Simulation summary

At the r2SCAN+rVV10 level, lone rhenium atom on a free-standing one-layer 1H-WS$_{2}$ membrane with one missing S atom in the top face (remark: this method missed its lab check; a second code binds it more weakly) shows an E$_{sheet}$ + E$_{free}$ atom − E$_{sheet}$+atom at the most stable site of 4.67 eV and a ΔE$_{TS}$ for atom permeation, referenced to the gas-phase atom of -0.35 eV. At the RPBE on rescaled r2SCAN geometries level, the F-N pair (F off-centre on a vacant Al site and interstitial N) in Al (Fm-3m) (108-site supercell, 2.46 Å apart, sharing 2 host neighbours, F beside 3 Al, N beside 4 Al) (remark: not checked against measurements; takes r2SCAN's k-mesh correction, which is too large for this functional; may include binding to the vacancy beside F; the interaction reaches far, so further shells and periodic images may matter) shows an E$_{bind}$ (> 0 attractive, < 0 repulsive) of 0.253 eV. According to rev-vdW-DF2, one Mn atom on a free-standing pristine NbS$_{2}$ monolayer with the trigonal prismatic 1H structure (remark: the same calculation in r2SCAN+rVV10 missed its lab check) has an E$_{sheet}$ + E$_{free}$ atom − E$_{sheet}$+atom at the most stable site of 4.01 eV, a ΔE$_{TS}$ for atom permeation, referenced to the gas-phase atom of -1.16 eV, a most favourable site energy per Mn atom relative to bulk Mn of -0.07 eV and a transition-state energy of through-layer migration, bulk manganese as reference of 2.78 eV. At the RPBE on r2SCAN+rVV10 geometries level, lone cesium atom on a free-standing one-layer 1H-MoS$_{2}$ membrane with one missing S atom in the top face (remark: the same calculation in r2SCAN+rVV10 missed its lab check) shows an E$_{sheet}$ + E$_{free}$ atom − E$_{sheet}$+atom at the most stable site of 2.37 eV, a ΔE$_{TS}$ for atom permeation, referenced to the gas-phase atom of 9.70 eV, an energy at the most stable site relative to an adatom on the pristine sheet of -0.99 eV and an E$_{TS}$ for penetration vs. adatom on the pristine sheet of 11.08 eV. At the r2SCAN+rVV10 level, single Sr atom on freestanding monolayer 1H-MoS$_{2}$ with one Mo and three adjacent S atoms removed from the upper face (remark: this method missed its lab check) shows an E$_{sheet}$ + E$_{free}$ atom − E$_{sheet}$+atom at the most stable site of 4.49 eV, a ΔE$_{TS}$ for atom permeation, referenced to the gas-phase atom of -2.30 eV, a most favourable site energy per Sr atom relative to bulk Sr of -2.51 eV, a transition-state energy of through-layer migration, bulk strontium as reference of -0.32 eV, an energy at the most stable site relative to an adatom on the pristine sheet of -2.76 eV and an E$_{TS}$ for penetration vs. adatom on the pristine sheet of -0.57 eV. According to rev-vdW-DF2 on r2SCAN+rVV10 geometries, one Na atom on free-standing monolayer 1H-MoSe2 with a vacancy of one Mo and three of its Se neighbours (cut from the upper face) (remark: the same calculation in r2SCAN+rVV10 missed its lab check) has an E$_{sheet}$ + E$_{free}$ atom − E$_{sheet}$+atom at the most stable site of 2.08 eV, a ΔE$_{TS}$ for atom permeation, referenced to the gas-phase atom of -0.79 eV, an energy at the most stable site relative to an adatom on the pristine sheet of -1.21 eV and an E$_{TS}$ for penetration vs. adatom on the pristine sheet of 0.08 eV. According to HSE06+rVV10 on r2SCAN+rVV10 geometries, a single Ni adatom on freestanding graphene with one C vacancy, lattice expanded 6% in both in-plane directions (remark: the same calculation in r2SCAN+rVV10 missed its lab check) has an E$_{sheet}$ + E$_{free}$ atom − E$_{sheet}$+atom at the most stable site of 6.36 eV and an energy at the most stable site relative to an adatom on the pristine sheet of -5.13 eV. At the r2SCAN+rVV10 level, one Ir atom on free-standing pristine monolayer 1H-MoTe2 (remark: this method missed its lab check) shows an E$_{sheet}$ + E$_{free}$ atom − E$_{sheet}$+atom at the most stable site of 5.40 eV, a ΔE$_{TS}$ for atom permeation, referenced to the gas-phase atom of -3.13 eV, a most favourable site energy per Ir atom relative to bulk Ir of 2.18 eV and a transition-state energy of through-layer migration, bulk iridium as reference of 4.45 eV. At the HSE06+rVV10 on r2SCAN+rVV10 geometries level, one Au atom on a free-standing pristine WSe$_{2}$ monolayer with the trigonal prismatic 1H structure (remark: the same calculation in r2SCAN+rVV10 missed its lab check) shows an E$_{sheet}$ + E$_{free}$ atom − E$_{sheet}$+atom at the most stable site of 0.81 eV and a ΔE$_{TS}$ for atom permeation, referenced to the gas-phase atom of 3.37 eV. At the RPBE on r2SCAN+rVV10 geometries level, single Ga atom on freestanding monolayer 1H-MoS$_{2}$ with an O_S substitutional defect in the upper face (remark: the same calculation in r2SCAN+rVV10 missed its lab check) shows an E$_{sheet}$ + E$_{free}$ atom − E$_{sheet}$+atom at the most stable site of 1.04 eV, a ΔE$_{TS}$ for atom permeation, referenced to the gas-phase atom of 4.28 eV, an energy at the most stable site relative to an adatom on the pristine sheet of -0.28 eV and an E$_{TS}$ for penetration vs. adatom on the pristine sheet of 5.03 eV. At the HSE06+rVV10 on r2SCAN+rVV10 geometries level, one W atom on free-standing monolayer 1H-WS2 with a vacancy of one W and all its six S neighbours (remark: the same calculation in r2SCAN+rVV10 missed its lab check; includes a lasting relaxation of the sheet; the empty opening is metastable) shows an E$_{sheet}$ + E$_{free}$ atom − E$_{sheet}$+atom at the most stable site of 8.50 eV, a ΔE$_{TS}$ for atom permeation, referenced to the gas-phase atom of -8.09 eV, an energy at the most stable site relative to an adatom on the pristine sheet of -7.14 eV and an E$_{TS}$ for penetration vs. adatom on the pristine sheet of -6.74 eV. According to HSE06+rVV10 on r2SCAN+rVV10 geometries, individual Re atom on free-standing graphene with a pore-6 defect (six atoms of one ring removed) and 6 N substitutionals on the rim sites (remark: the same calculation in r2SCAN+rVV10 missed its lab check; a second code binds it more weakly) has an E$_{sheet}$ + E$_{free}$ atom − E$_{sheet}$+atom at the most stable site of 3.92 eV. According to r2SCAN+rVV10, one K atom on free-standing graphene with a divacancy whose 4 rim atoms are replaced by N and O in turn (remark: this method missed its lab check) has an E$_{sheet}$ + E$_{free}$ atom − E$_{sheet}$+atom at the most stable site of 2.72 eV, a most favourable site energy per K atom relative to bulk K of -1.80 eV and an energy at the most stable site relative to an adatom on the pristine sheet of -1.26 eV. According to RPBE on rescaled r2SCAN geometries, the Ti-Ti pair (Ti on Cu's site) in Cu (Fm-3m) (108-site supercell, 2.71 Å apart, on lattice sites 2.53 Å apart, sharing 4 host neighbours, parallel moments) (remark: the same calculation in r2SCAN missed its lab check on indium's pairs in Cu and Ag; the interaction reaches far, so further shells and periodic images may matter) has an E$_{bind}$ (> 0 attractive, < 0 repulsive) of -0.034 eV. At the HSE06+rVV10 on r2SCAN+rVV10 geometries level, one Cu atom on free-standing pristine graphene, at 2% biaxial tension (remark: the same calculation in r2SCAN+rVV10 missed its lab check) shows an E$_{sheet}$ + E$_{free}$ atom − E$_{sheet}$+atom at the most stable site of 0.31 eV and a ΔE$_{TS}$ for atom permeation, referenced to the gas-phase atom of 8.65 eV. According to r2SCAN meta-GGA, interstitial carbon paired with off-centre substitutional oxygen on the iridium site in cubic Ir (iridium) (Fm$\bar{3}$m) (108-site supercell, C–O distance 4.39 Å, no shared host neighbors, C coordinated by 6 Ir and O by 3 Ir) (remark: not checked against measurements; may include binding to the vacancy beside O; the interaction reaches far, so further shells and periodic images may matter) has an E$_{bind}$ (> 0 attractive, < 0 repulsive) of 0.392 eV. At the RPBE on rescaled r2SCAN geometries level, the In-Pd pair (In on Ag's site and Pd on Ag's site) in Ag (Fm-3m) (108-site supercell, 4.12 Å apart, on lattice sites 4.11 Å apart, sharing 4 host neighbours) (remark: the same calculation in r2SCAN missed its lab check on indium's pairs in Cu and Ag; may not be converged with the k-mesh) shows an E$_{bind}$ (> 0 attractive, < 0 repulsive) of -0.026 eV. At the RPBE on r2SCAN+rVV10 geometries level, single Y atom on freestanding monolayer 1H-MoS$_{2}$ with one Mo and three adjacent S atoms removed from the upper face (remark: the same calculation in r2SCAN+rVV10 missed its lab check) shows an E$_{sheet}$ + E$_{free}$ atom − E$_{sheet}$+atom at the most stable site of 5.78 eV, a ΔE$_{TS}$ for atom permeation, referenced to the gas-phase atom of -5.12 eV, an energy at the most stable site relative to an adatom on the pristine sheet of -3.99 eV and an E$_{TS}$ for penetration vs. adatom on the pristine sheet of -3.33 eV. At the r2SCAN+rVV10 level, one Si atom on free-standing graphene with a divacancy (remark: barely checked against measurements) shows an E$_{bind}$ at the global-minimum site (free-atom reference, bound states positive) of 8.23 eV. At the rev-vdW-DF2 level, one Ta atom on a free-standing pristine TaS$_{2}$ monolayer with the trigonal prismatic 1H structure (remark: the same calculation in r2SCAN+rVV10 missed its lab check) shows an E$_{sheet}$ + E$_{free}$ atom − E$_{sheet}$+atom at the most stable site of 7.34 eV, a ΔE$_{TS}$ for atom permeation, referenced to the gas-phase atom of -4.65 eV, a most favourable site energy per Ta atom relative to bulk Ta of 0.92 eV and a transition-state energy of through-layer migration, bulk tantalum as reference of 3.61 eV. At the r2SCAN+rVV10 level, one Mo atom on free-standing monolayer 1H-MoS2 with one S vacancy in the upper face, at 4% biaxial tension (remark: this method missed its lab check) shows an E$_{sheet}$ + E$_{free}$ atom − E$_{sheet}$+atom at the most stable site of 4.25 eV, a most favourable site energy per Mo atom relative to bulk Mo of 1.74 eV and an energy at the most stable site relative to an adatom on the pristine sheet of -2.57 eV. According to rev-vdW-DF2 on r2SCAN+rVV10 geometries, one Cu atom on a free-standing pristine WSe$_{2}$ monolayer with the trigonal prismatic 1H structure (remark: the same calculation in r2SCAN+rVV10 missed its lab check) has an E$_{sheet}$ + E$_{free}$ atom − E$_{sheet}$+atom at the most stable site of 0.99 eV and a ΔE$_{TS}$ for atom permeation, referenced to the gas-phase atom of 1.36 eV. According to RPBE on r2SCAN+rVV10 geometries, single Pt atom on suspended 1H-MoS$_{2}$ monolayer with a 21.8° 5-7 tilt grain boundary having Mo-Mo bonds (remark: the same calculation in r2SCAN+rVV10 missed its lab check) has an E$_{sheet}$ + E$_{free}$ atom − E$_{sheet}$+atom at the most stable site of 4.03 eV, a ΔE$_{TS}$ for atom permeation, referenced to the gas-phase atom of -2.27 eV, an energy at the most stable site relative to an adatom on the pristine sheet of -1.89 eV and an E$_{TS}$ for penetration vs. adatom on the pristine sheet of -0.13 eV. At the HSE06+rVV10 on r2SCAN+rVV10 geometries level, one Hf atom on free-standing monolayer h-BN with a single N vacancy (remark: the same calculation in r2SCAN+rVV10 missed its lab check; a lower state that displaces an atom of the sheet isn't counted) shows an E$_{sheet}$ + E$_{free}$ atom − E$_{sheet}$+atom at the most stable site of 3.88 eV and an energy at the most stable site relative to an adatom on the pristine sheet of -3.10 eV. According to rev-vdW-DF2 on r2SCAN+rVV10 geometries, isolated Cr atom on defective free-standing ML InSe (one V_Se, upper face) (remark: the same calculation in r2SCAN+rVV10 missed its lab check) has an E$_{sheet}$ + E$_{free}$ atom − E$_{sheet}$+atom at the most stable site of 2.94 eV, a ΔE$_{TS}$ for atom permeation, referenced to the gas-phase atom of -1.40 eV, an energy at the most stable site relative to an adatom on the pristine sheet of -1.34 eV and an E$_{TS}$ for penetration vs. adatom on the pristine sheet of 0.20 eV. At the HSE06+rVV10 on r2SCAN+rVV10 geometries level, one Ir atom on free-standing monolayer 1H-WSe2 with two neighbouring empty Se columns (remark: the same calculation in r2SCAN+rVV10 missed its lab check) shows an E$_{sheet}$ + E$_{free}$ atom − E$_{sheet}$+atom at the most stable site of 6.52 eV and an energy at the most stable site relative to an adatom on the pristine sheet of -4.01 eV. At the HSE06+rVV10 on r2SCAN+rVV10 geometries level, Pt adatom on freestanding h-BN monolayer with a B vacancy, biaxially stretched by 6% (remark: the same calculation in r2SCAN+rVV10 missed its lab check) shows an E$_{sheet}$ + E$_{free}$ atom − E$_{sheet}$+atom at the most stable site of 7.46 eV, a ΔE$_{TS}$ for atom permeation, referenced to the gas-phase atom of -7.08 eV, an energy at the most stable site relative to an adatom on the pristine sheet of -5.46 eV and an E$_{TS}$ for penetration vs. adatom on the pristine sheet of -5.08 eV. According to rev-vdW-DF2 on r2SCAN+rVV10 geometries, one Ga atom on free-standing graphene with a four-atom hole (one C and its three neighbours) (remark: the same calculation in r2SCAN+rVV10 missed its lab check) has an E$_{sheet}$ + E$_{free}$ atom − E$_{sheet}$+atom at the most stable site of 2.48 eV, a ΔE$_{TS}$ for atom permeation, referenced to the gas-phase atom of -0.14 eV, an energy at the most stable site relative to an adatom on the pristine sheet of -1.46 eV and an E$_{TS}$ for penetration vs. adatom on the pristine sheet of 0.87 eV. At the RPBE on r2SCAN+rVV10 geometries level, W adatom on freestanding h-BN monolayer with a B vacancy, biaxially stretched by 6% (remark: the same calculation in r2SCAN+rVV10 missed its lab check) shows an E$_{sheet}$ + E$_{free}$ atom − E$_{sheet}$+atom at the most stable site of 10.08 eV, a ΔE$_{TS}$ for atom permeation, referenced to the gas-phase atom of -9.65 eV, an energy at the most stable site relative to an adatom on the pristine sheet of -10.09 eV and an E$_{TS}$ for penetration vs. adatom on the pristine sheet of -9.66 eV. According to r2SCAN+rVV10, lone silver atom on a free-standing one-layer 1H-WSe$_{2}$ membrane with one missing Se atom in the top face (remark: this method missed its lab check) has an E$_{sheet}$ + E$_{free}$ atom − E$_{sheet}$+atom at the most stable site of 2.46 eV, a ΔE$_{TS}$ for atom permeation, referenced to the gas-phase atom of 3.15 eV, a most favourable site energy per Ag atom relative to bulk Ag of 0.70 eV, a transition-state energy of through-layer migration, bulk silver as reference of 6.31 eV, an energy at the most stable site relative to an adatom on the pristine sheet of -1.75 eV and an E$_{TS}$ for penetration vs. adatom on the pristine sheet of 3.86 eV. At the RPBE on r2SCAN+rVV10 geometries level, one Ni atom on a substrate-free 1T-SnS$_{2}$ single layer with an isolated S vacancy in the upper atomic plane of S (remark: the same calculation in r2SCAN+rVV10 missed its lab check) shows an E$_{sheet}$ + E$_{free}$ atom − E$_{sheet}$+atom at the most stable site of 4.42 eV, a ΔE$_{TS}$ for atom permeation, referenced to the gas-phase atom of -2.27 eV, an energy at the most stable site relative to an adatom on the pristine sheet of -0.62 eV and an E$_{TS}$ for penetration vs. adatom on the pristine sheet of 1.53 eV. According to r2SCAN+rVV10, one Bi atom on free-standing monolayer 1T-PtSe2 with one Se vacancy in the upper face (remark: this method missed its lab check; may not be converged) has an E$_{sheet}$ + E$_{free}$ atom − E$_{sheet}$+atom at the most stable site of 3.56 eV, a ΔE$_{TS}$ for atom permeation, referenced to the gas-phase atom of -0.22 eV, a most favourable site energy per Bi atom relative to bulk Bi of -1.02 eV, a transition-state energy of through-layer migration, bulk bismuth as reference of 2.32 eV, an energy at the most stable site relative to an adatom on the pristine sheet of -2.78 eV and an E$_{TS}$ for penetration vs. adatom on the pristine sheet of 0.55 eV.